Simulation summary

trigonal TlGaSeTe (No. 164) was studied in PBE+D3, where its DOS near EF (about ±0.2 eV) equals 0.136 states/eV per atom.

trigonal Cu-Al compound Cu2Al3 (No. 164) was studied in DFT-LDA, where its DOS near EF (about ±0.2 eV) equals 0.259 states/eV per atom.